1. a single Cu adatom on Al(111) with Pd in a quarter of its top layer: r²SCAN+rVV10 (remark: not checked against measurements; the adatom is metastable, as it's lower once it enters or rearranges the surface; a lower route may have been missed; the adatom is partly embedded, or the surface buckles under it; probably depends on the cell's size; the added element's arrangement is assumed) Ea for exchange with a surface atom 0.370 eV
2. In-Y codoped zincblende AlN with 12.5% and 12.5% of the cations replaced, respectively, unstressed, disorder represented by a single Al36In6Y6N48 quasirandom cell: r2SCAN (remark: not checked against measurements) relative energy with respect to the wurtzite phase 58.3 meV per formula unit
3. BN [F-43m], Fe on B's site, charge -1, spin 2, about D2d symmetry, nucleus: N with 4 B at 1.54 to 1.57 Å, 3.99 Å from the atom with the most spin, mean of 8 alike: HSE06 ¹⁴N principal hyperfine coupling constant (smallest in magnitude) 0.66 MHz, nitrogen-14 hyperfine interaction tensor eigenvalue with the middle absolute value 0.68 MHz, largest-magnitude principal value of the ¹⁴N hyperfine tensor 1.15 MHz, core contribution to A_iso(¹⁴N) -0.07 MHz
4. wurtzite indium(III) nitride [P6_3mc], Pt at an interstitial site: HSE06 nearest-neighbour Pt–N distance, charge state +2 1.84 Å, nearest-neighbour Pt–N distance, charge state +1 1.93 Å
5. aqueous [Pt(NH2OH)2(H2O)2]²⁺ ion, square planar, singlet, ligand bound by 2 amine N, protonated at O on N ×2; ligand, in any protonation state: hydroxylamine: ωB97M-V/SMD//B3LYP-D4 with no outer waters highest occupied MO energy -10.128 eV, LUMO energy (may be a diffuse state) 0.492 eV, solvation free energy (continuum model) -915.7 kJ mol⁻¹, dipole moment μ about the centre of mass 5.62 D
6. the reaction Me-amd* → CH3NC(CH3)NCH2* + H* on Ru(10-15) precovered with 3.0 O per nm², 1.35 nm² cell, Me-amd: N,N'-dimethylacetamidinate: RPBE//rev-vdW-DF2 (remark: not checked against measurements) reaction energy with each species adsorbed separately 0.57 eV
7. diamond cubic elemental silicon, S on a lattice site neighboring Bi on a lattice site, charge 0, spin 1/2, about Cs symmetry, nucleus: Si with 1 S at 2.33 Å and 3 Si at 2.33 to 2.35 Å, with the most spin, mean of 2 alike: PBEsol on HSE06 geometries (remark: probably depends on the cell's size) site spin magnetisation (Voronoi-cell integration) 0.078 electrons
8. shorted capacitor of wurtzite Al0.67Sc0.33N (0001) on Pt(111) and under Ti(0001), 8 cation planes thick, ordered alloy with zigzag chains of the rarer cation, fcc Pt and hcp Ti strained to fit the film, single domain, at the bottom electrode: spin-polarized r²SCAN+rVV10 on geometries relaxed without spin (remark: the same calculation in r2SCAN+rVV10 missed its lab check; an electrode reconstructed; an interface reacted; includes any change in the interface's bonding) change in the interfacial barrier EC − EF on ferroelectric switching (P away from minus toward the electrode) -0.77 eV